DFT results

## Ta$_{2}$Nb$_{5}$Pd (I4/mmm)
DFT (r2SCAN) results
density of states at the Fermi level with spin-orbit coupling: 0.95 per eV per atom